Computed values

## gas-phase reaction WO(OMe)4 → WO(OMe)3 + OMe
PBE0-D3(BJ) results
W-O distance to the leaving ligand in the reactant: 1.901 Å
total Wiberg-Mayer bond order to the leaving ligand: 0.82
relaxed force constant of the bond that breaks: 340 N/m
Bader charge on the leaving ligand in the reactant: -0.56 e
electronic dissociation energy to unrelaxed fragments: 443 kJ/mol

## the gas-phase reaction W(NtBu)2(OtBu)2 → W(NtBu)2(OtBu) + OtBu
PBE0-D3(BJ) results
W-O distance to the leaving ligand in the reactant: 1.881 Å
total Wiberg-Mayer bond order to the leaving ligand: 0.85
relaxed force constant of the bond that breaks: 398 N/m
Bader charge on the leaving ligand in the reactant: -0.57 e
electronic dissociation energy to unrelaxed fragments: 459 kJ/mol

## gas-phase reaction WCl4(OH)2 → WCl4(OH) + OH
PBE0-D3(BJ) results
W-O distance to the leaving ligand in the reactant: 1.841 Å
total Wiberg-Mayer bond order to the leaving ligand: 1.10
relaxed force constant of the bond that breaks: 449 N/m
Bader charge on the leaving ligand in the reactant: -0.43 e
electronic dissociation energy to unrelaxed fragments: 418 kJ/mol

## gas-phase reaction WOBr4 → WBr4 + O
PBE0-D3(BJ) results
W-O distance to the leaving ligand in the reactant: 1.661 Å
total Wiberg-Mayer bond order to the leaving ligand: 1.99
relaxed force constant of the bond that breaks: 1012 N/m
Bader charge on the leaving ligand in the reactant: -0.74 e
electronic dissociation energy to unrelaxed fragments: 734 kJ/mol

## gas-phase reaction WO2F2 → WOF2 + O
PBE0-D3(BJ) results
W-O distance to the leaving ligand in the reactant: 1.687 Å
total Wiberg-Mayer bond order to the leaving ligand: 1.84
relaxed force constant of the bond that breaks: 952 N/m
Bader charge on the leaving ligand in the reactant: -0.88 e
electronic dissociation energy to unrelaxed fragments: 753 kJ/mol

## gas-phase reaction WO → W + O
PBE0-D3(BJ) results
remark: spin-orbit coupling is treated only roughly; a ground state's spin is unsure
W-O distance to the leaving ligand in the reactant: 1.643 Å
total Wiberg-Mayer bond order to the leaving ligand: 2.37
relaxed force constant of the bond that breaks: 1099 N/m
Bader charge on the leaving ligand in the reactant: -0.81 e
electronic dissociation energy to unrelaxed fragments: 643 kJ/mol

## gas-phase reaction W(NtBu)2(OH)2 → W(NtBu)2(OH) + OH
PBE0-D3(BJ) results
W-O distance to the leaving ligand in the reactant: 1.907 Å
total Wiberg-Mayer bond order to the leaving ligand: 0.84
relaxed force constant of the bond that breaks: 391 N/m
Bader charge on the leaving ligand in the reactant: -0.59 e
electronic dissociation energy to unrelaxed fragments: 494 kJ/mol

## gas-phase reaction WCl5(thf) → WCl5 + THF, thf: tetrahydrofuran
PBE0-D3(BJ) results
W-O distance to the leaving ligand in the reactant: 2.141 Å
total Wiberg-Mayer bond order to the leaving ligand: 0.38
relaxed force constant of the bond that breaks: 133 N/m
Bader charge on the leaving ligand in the reactant: 0.13 e
electronic dissociation energy to unrelaxed fragments: 174 kJ/mol